crystal; symmetry; system; theory; share of the heat-carrying phonons' scattering that is by four-phonon collisions at 300 K by the Boltzmann equation in r2SCAN [%]; free path beyond which half of the heat is carried at 300 K by the Boltzmann equation in r2SCAN [nm]
Cs2SbO2(AsO4); #11; temperature: 300; r2SCAN meta-GGA; 24; 5.4